{"compound": "Mn₃AgN", "space_group": "P4̄m2, tetragonal", "system": "neutral nitrogen vacancy, 30-atom cell", "method": "PBEsol", "DOS near E_F (about ±0.4 eV) [states/eV per atom]": 0.878, "total spin magnetic moment of the cell [μ_B]": 0.003, "maximum atom-resolved spin moment [μ_B]": 2.887}
{"compound": "AgCu (112̄0) surface", "space_group": "R3̄m, rhombohedral", "system": "8.3 Å film", "method": "r2SCAN", "work function Φ [eV]": 4.24}
{"compound": "Cs₂TlCl₅", "space_group": "I4mm, tetragonal", "system": "neutral chlorine vacancy (1-fold site), 32-atom cell", "method": "DSH", "calculated HOMO-LUMO gap [eV]": 2.939, "total spin magnetic moment of the cell [μ_B]": 1, "maximum atom-resolved spin moment [μ_B]": 0.338}
{"compound": "Y₂Ir₃NiAl₄", "space_group": "P4̄m2, tetragonal", "system": "neutral nickel interstitial, 30-atom cell, from the pure elements", "method": "PET-OMat-S (machine-learned potential)", "formation enthalpy [eV]": 0.76}
{"compound": "PtCu₃ (112̄0) surface", "space_group": "R3̄m, rhombohedral", "system": "4.0 Å film", "method": "MEAM (force field)", "surface formation energy [J m⁻²]": 1.61}
{"compound": "Co₄PdNi (110) surface", "space_group": "Amm2, orthorhombic", "system": "5.4 Å film", "method": "PBEsol", "work function Φ [eV]": 4.67}
{"compound": "Y₃GeTe₂", "space_group": "Immm, orthorhombic", "system": "neutral tellurium vacancy, 30-atom cell, from the pure elements", "method": "r2SCAN", "formation enthalpy [eV]": 4.12}
{"compound": "Sc2Se", "space_group": "Pnma", "method": "PBEsol", "cell volume per atom [A^3/atom]": 19.7}
{"compound": "CaPtH4", "space_group": "Immm", "system": "(001) surface, 10.2 Å film", "method": "HSE06", "calculated E_gap [eV]": 2.48}
{"compound": "HfCoNiIn", "space_group": "F4̄3m, cubic", "method": "r2SCAN", "total magnetic moment per atom [μB per atom]": 0.49}
{"compound": "Ti₂TaNbO₈ (001) surface", "space_group": "Immm, orthorhombic", "system": "10.1 Å film", "method": "PBEsol", "DOS near E_F (about ±0.2 eV) [states/eV per atom]": 0.464, "degree of spin polarisation around E_F [%]": 47.79, "maximum atom-resolved spin moment [μ_B]": 0.375}
{"compound": "RbMo₃S₃", "space_group": "P6₃/m, hexagonal", "method": "HSE12s", "calculated HOMO-LUMO gap [eV]": 0.000}